Simulation summary

Compound; Symmetry; System; Theory; Remark; Result
Bi2FeAlO6; R3, No. 146; Ru_Fe, 1/4 substitution; PBEsol+U; not the ground state; "total magnetic moment per cell 16 μ_B; largest local magnetic moment (spin contribution) 4.125 μ_B"
Fe2GeS2Se; Pc, No. 7; -; GGA-PBEsol; doubtful; hole effective mass (harmonic mean over directions) 2.017 mₑ